Calculated properties

## Ti4Ga3Al (Pmmm)
GGA-PBEsol results
ΔH_f: -0.50 eV per atom

## ordered ZnSe0.75Te0.25 (Cm, #8)
MACE-MPA-0+D3(BJ) (machine-learned potential) results
ΔH_f: -0.60 eV per atom